First-principles data

Fe2Al (P-3m1) | r2SCAN | formation energy: -0.2 eV per atom
Ca2MnN3 (C2/c, monoclinic) | PBE | formation energy: -0.7 eV per atom
antimony trioxide (Sb2O3) (P321, trigonal) | r2SCAN+rVV10 | formation energy: -1.3 eV per atom; vs expt.: Sb2O3 (phase not stated): formation enthalpy -164.9 kcal/mol (298 K)
Ca2ZrTiO6 (R3) | r2SCANh | formation energy: -3.5 eV per atom
BeZn2P2 (P42/nmc, tetragonal) | r2SCAN | formation energy: -0.3 eV per atom
chalcopyrite CuAlSe2 (I-42d) | r2SCAN | formation energy: -0.8 eV per atom
Cs2Na2Te (P63/mmc, hexagonal) | PBE | formation energy: -0.5 eV per atom
yttrium chromate(VI) (Y2Cr3O12) (R32, rhombohedral) | r2SCAN+U | formation energy: -2.4 eV per atom